First-principles data

r2SCAN meta-GGA gives the (101) N3Ta2 surface (space group P-4m2) a surface energy of 1.84 J/m2.
r2SCAN meta-GGA gives the (211) Ga6La4NaRh6 surface (space group Im-3m) a surface energy of 1.18 J/m2.
r2SCAN meta-GGA predicts that the (100) MoO5Tl4 surface (space group I-4) has a surface energy of 0.22 J/m2.
r2SCAN meta-GGA predicts that the (201) Ho3Pt2 surface (space group P4/mbm) has a surface energy of 1.21 J/m2.
r2SCAN+rVV10 predicts that the (213) HgRaTe2 surface (space group I4/mcm) (remark: perhaps lowered by a distortion) has a surface energy of 0.39 J/m2.
r2SCAN+rVV10 gives the (10-1) In3Li3Se4SiTe4 surface (space group Pc) a surface energy of 0.43 J/m2.
r2SCAN meta-GGA predicts that the (01-18) Mo3O8Zn2 surface (space group R-3m) (remark: perhaps lowered by a distortion) has a surface energy of 1.44 J/m2.
r2SCAN meta-GGA gives the (150) NiOV3 surface (space group Cmcm) (remark: perhaps lowered by a distortion) a surface energy of 1.74 J/m2.
r2SCAN meta-GGA gives the (100) surface of SrMgB2O5 (space group C2/c) a surface energy of 0.69 J/m2.
r2SCAN meta-GGA predicts that the (021) Hf2K2Se5 surface (space group Cmc2_1) (differently terminated) (remark: perhaps lowered by a distortion) has a surface energy of 0.34 J/m2.
r2SCAN meta-GGA predicts that the (310) AgCd3O4 surface (space group Pm-3m) has a surface energy of 0.95 J/m2.
r2SCAN meta-GGA gives the (011) O3Ti2 surface (space group Immm) a surface energy of 1.15 J/m2.
r2SCAN+rVV10 gives a (015)-oriented surface of emplectite (BiCuS2) a surface energy of 0.49 J/m2.
r2SCAN meta-GGA predicts that the (110) Al2CoSiTi2 surface (space group Cmcm) has a surface energy of 1.78 J/m2.
r2SCAN meta-GGA predicts that the (001) FGa2H2NO8Sr6 surface (space group C2) has a surface energy of 0.87 J/m2.
r2SCAN meta-GGA predicts that the (110) FeNi2Zn surface (space group I4/mmm) has a surface energy of 2.31 J/m2.
r2SCAN+rVV10 predicts that the (111) As2Ca4O surface (space group Pnma) (remark: may be polar) has a surface energy of 0.82 J/m2.
r2SCAN meta-GGA gives the (0001) Ga2La2Ru5 surface (space group R-3m) a surface energy of 1.49 J/m2.
r2SCAN meta-GGA gives the (01-15) surface of TlLuF6 (space group R-3) (remark: perhaps lowered by a distortion) a surface energy of 0.65 J/m2.
r2SCAN+rVV10 predicts that the (221) MoRuV2 surface (space group Fm-3m) has a surface energy of 3.63 J/m2.
r2SCAN+rVV10 predicts that the (11-21) Ba2O surface (space group P-3m1) has a surface energy of 0.28 J/m2.
r2SCAN meta-GGA predicts that the (001) Ru2ThY surface (space group Amm2) has a surface energy of 0.93 J/m2.
r2SCAN meta-GGA gives the (001) surface of YHf2Au7 (space group P4/mmm) a surface energy of 1.19 J/m2.
r2SCAN meta-GGA predicts that the (021) Pb3Pd5 surface (space group Pmma) has a surface energy of 0.81 J/m2.
r2SCAN meta-GGA gives the (100) GaInN2OZn surface (space group Cc) a surface energy of 1.27 J/m2.
r2SCAN meta-GGA predicts that the (21-30) ReTi2 surface (space group P-3m1) has a surface energy of 2.62 J/m2.
r2SCAN+rVV10 predicts that the (31-42) AlI12LiZr6 surface (space group R-3) has a surface energy of 0.29 J/m2.
r2SCAN+rVV10 predicts that the (111) surface of Rb3YF6 (space group Ia-3) has a surface energy of 0.34 J/m2.
r2SCAN meta-GGA gives the (131) NiPrSn3 surface (space group Cmmm) (NM calculation) a surface energy of 0.88 J/m2.
r2SCAN meta-GGA predicts that the (110) AlGaPt surface (space group F-43m) has a surface energy of 1.32 J/m2.
r2SCAN meta-GGA predicts that the (100) B2BaO8Si2 surface (space group Pnma) has a surface energy of 0.63 J/m2.
r2SCAN meta-GGA predicts that the (0001) IrPt2 surface (space group P-3m1) has a surface energy of 1.72 J/m2.